formula  system  functional  remark  result
clean tungsten (110) surface  reaction [S]* + Hf(NMe2)4 → NMe2* + [S]Hf(NMe2)3* (Hf(NMe2)4 = tetrakis(dimethylamido)hafnium) at a full inhibitor layer of benzenethiol (bound by PhSH → C6H5* + S* + ½ H2; 2.0 per nm²), lateral cell area: 1.48 nm²  r2SCAN+rVV10  an unconfirmed saddle  reacting Hf–S bond distance at the saddle point 2.83 Å; reacting Hf–N bond distance at the saddle point 2.46 Å; reacting N–W bond distance at the saddle point 2.77 Å
amorphous HfO2 with 6.7 OH/nm²  reaction [C2H5S]* + Hf(NMe2)4 → NMe2* + [C2H5S]Hf(NMe2)3 (Hf(NMe2)4 = tetrakis(dimethylamido)hafnium) at a full inhibitor layer of ethanethiol (bound by EtSH + OH* → C2H5S* + H2O; 3.3 per nm²), less one molecule per cell,, lateral cell area: 1.19 nm²  r2SCAN+rVV10  an unconfirmed saddle; one patch of a glass that a learned potential made  smaller reactive Hf-S separation at the transition state 2.50 Å; larger reactive Hf-S separation at the transition state 3.16 Å; smaller reactive N-Hf separation at the transition state 2.16 Å; larger reactive N-Hf separation at the transition state 3.35 Å